Zr2Cu5Zn12 (space group R-3m) was studied in r2SCAN meta-GGA, where its ħω_p equals 3.40 eV, its RMS Fermi velocity equals 4.10 ×10⁵ m/s, its ρ0λ product equals 19.6 ×10⁻¹⁶ Ω m², its ωp,min equals 3.20 eV, its largest principal value of ωp equals 3.76 eV and its best-axis ρλ equals 16.3 ×10⁻¹⁶ Ω m².
Within r2SCAN meta-GGA, Na2NiS2 (space group Cmc21) is found to have a hole eff. mass (a direction) of 1.7 m₀, a hole effective mass along [010] of 5.4 m₀ and a mh* (∥ c) of 5.6 m₀.